## bare α-Al2O3(1-102), Cl atom (bonded to Hf) of intact adsorbed HfCl4, coverage 0.82 per nm²
r²SCAN on r²SCAN+rVV10 geometries results
net Bader charge of the chlorine atom in the ground state: -0.61 e
Bader charge on core-ionised Cl, counting the hole's positive charge: 0.10 e
number of electrons gained by the adsorbate on core-hole formation from Bader analysis, which overestimates the charge transfer: 0.22

## Ga2O3 [C2/m, #12], (101) surface plane, β-gallia-type structure, axes b < c < a, β = 104°, 16.4 Å slab, relaxed in the 1×1 cell, a corrugated cut whose sides interlock by 1.27 Å, with Ga outermost on both sides
DFT-r2SCAN results
remark: may depend on the slab's thickness; the clean faces are a reconstruction, which may need heat to form; may be a surface state
ionization energy from the highest occupied level: 7.24 eV

## Cl-covered Ge(001)-2×1, neutral S atom on Ge's site, 1.28 nm² cell
HSE06-D3(BJ)//r²SCAN+rVV10 results
remark: r2SCAN+rVV10 missed its lab check; the dopant has lost some of that site's bonds
segregation energy from layer 9 to layer 4 (between dimer rows), negative if favorable: -0.30 eV

## Ge, complex of a substitutional As dopant and a vacancy (AsGe–VGe), net spin 1 μB at charge 0 and 0 μB at charge -1
DFT-HSE06 results
remark: the spin is unsure; depends on the cell's size; from an extrapolated curve; such barriers missed their lab check, and real ones can be far lower
classical barrier for hole capture at charge state -1 (configuration-coordinate diagram): 0.06 eV

## amorphous InGaZnO4 (a-InGaZnO4), O atom (neighbours Zn at 2.01 Å (which has 4 O), In at 2.12 Å (5 O), In at 2.15 Å (5 O), Ga at 2.19 Å (4 O); 3.83 Å from the defect) at an O vacancy holding one H (charge -1; as H on metal; the missing O was bonded to 2 In and 1 Zn; nearest metals In at 1.8 Å, In at 1.9 Å, Zn at 2.2 Å, Ga at 2.8 Å and Ga at 3.0 Å)
DFT-r2SCAN results
remark: such values missed their lab check; a learned potential made the glass; the structure isn't a minimum in HSE06; it may ionize in a larger cell; metals trap two of the electrons, and in HSE06 such forms are almost never as stable as charge +1
C_Q (e²qQ/h) of ¹⁷O: 2.68 MHz
ηQ: 0.20

## hydroxylated anatase-phase TiO2 (001), terminal OH site density 4.7 per nm², reaction O-H* + Zr(NMe2)4 → O-Zr(NMe2)3* + HNMe2 (first ligand exchange), 1.28 nm² cell
r²SCAN+rVV10 results
remark: this method missed its lab check on barriers; no saddle was found; other bonds change too
ΔE‡_overall, largest rise from any state to a subsequent one, desorption step included: 1.03 eV

## In vacancy near the heterointerface of In0.5Ga0.5As grown pseudomorphically on InP(001), 8.1 Å into the In0.5Ga0.5As from interface 1, at a site bonded to 4 As
HISS results
remark: one site in one model; a metastable level in HSE06; the defect moves or rebonds away from this site; not converged with the cell's size; the same calculation in HSE06 missed its lab check
defect transition level (+2/+1) above EV of In0.5Ga0.5As: 0.05 eV

## BH3 on acac-precovered Ru(10-15) (1.8 acac/nm²), 1.69 nm² cell, acac: acetylacetonate
rev-vdW-DF2 results
remark: this method missed its lab check on clean surfaces; the clean surface's cell may differ in width
ΔΔE_ads vs. clean surface (positive = weaker binding): -0.03 eV

## amorphous In-Ga-Zn oxide (In:Ga:Zn = 2:1:1), Zn atom (bonded to 4 O; 2.69 Å from the defect) at an O vacancy holding one H (charge -1; as H on metal; the missing O was bonded to 2 In and 1 Ga; nearest metals In at 2.0 Å, In at 2.1 Å, Ga at 2.1 Å, Zn at 2.7 Å and Zn at 3.2 Å)
DFT-r2SCAN results
remark: such values missed their lab check; a learned potential made the glass; it may ionize in a larger cell; metals trap two of the electrons, and in HSE06 such forms are almost never as stable as charge +1
⁶⁷Zn NMR quadrupolar coupling parameter C_Q: -22.3 MHz
ηQ: 0.74

## CaF2 [Fm-3m], La on Ca's site next to interstitial H, in its lowest form at each charge
DD-r²SCAN results
remark: not checked against measurements
lowest principal elastic dipole moment at charge 0 (positive sign: defect expands the lattice): 6.6 eV
intermediate eigenvalue of the elastic dipole tensor in charge state 0 (positive for lattice expansion): 8.4 eV
largest principal value of the elastic dipole tensor in charge state 0 (positive for lattice expansion): 8.4 eV

## Cl at an interstitial site in amorphous In-Ga-Zn oxide (In:Ga:Zn = 2:2:1 at. ratio)
DFT-r2SCAN results
remark: a learned potential made the glass; not checked against measurements; a lower hop is often missed; one hop doesn't show how mobile it is
SD of the lowest hop barrier over sites, Cl hopping at charge -1: 0.60 eV

## C [Fd-3m, #227], complex of a substitutional B dopant and a substitutional Mg dopant (BC–MgC), charge +1, spin 1, about C3v symmetry, nucleus: C with 4 C at 1.48 to 1.55 Å, 1.48 Å from the atom with the most spin, mean of 3 alike
DD-PBE0 on HSE06 geometries results
isotropic ¹³C hyperfine coupling constant: -7.05 MHz
dipolar ¹³C hyperfine coupling constant T (A∥ = a_iso + 2T): 0.95 MHz
integrated spin magnetization in the atom's Voronoi volume: 0.002 electrons

## clean Mo(110), surface Mo atom (bonded to 10 Mo, and to 2 C of the adsorbate; 0.2 Å above the adsorbate-free surface's top heavy atom; one of 2 alike) beside intact adsorbed MgCp2, coverage 0.89 per nm²
PBEsol ΔSCF on r²SCAN+rVV10 geometries results
remark: its lab check passed, but had no case like this; partly dissociated, with a bond stretched by over 18%
XPS chemical shift of Mo 3d5/2 from the substrate component: -0.02 eV

## Ta4N5 [I4/m, #87], B interstitial (B_i), most stable site, B next to 3 N, B taken from α-rhombohedral B
DFT-r2SCAN results
remark: not checked against measurements
solution energy without ZPE correction: 2.93 eV

## YAl3N4 [Cm], Ce on Y's site, an ordered alloy
DFT-HSE06 results
remark: not checked against measurements
ZPL (h⁺ capture at q = 0): 2.28 eV
lattice relaxation energy for hole capture by the 0 charge state: 0.59 eV
mean phonon energy ħω for hole capture at q = 0: 86 meV
HR factor S, lower limit (h⁺ capture, charge state 0): 6.8
classical NMP hole-capture barrier (initial charge state 0): 1.22 eV
photoluminescence peak energy for radiative recombination of a valence-band hole with the defect in charge state 0: 1.69 eV

## gas-phase conversion of SiHCl3 to SiCl3OC(CH3)(O) via protonolysis by CH3C(O)OH with release of H2
transition-state theory with Eckart tunneling on ωB97M-V//ωB97X-D3(BJ) results
remark: this method missed its lab check on rates
base-10 logarithm of the high-pressure-limit probability of reaction per collision at 100 °C: -17.0
base-10 logarithm of the high-pressure-limit probability of reaction per collision at 200 °C: -14.7
base-10 logarithm of the high-pressure-limit probability of reaction per collision at 300 °C: -13.2
base-10 logarithm of the high-pressure-limit probability of reaction per collision at 400 °C: -12.1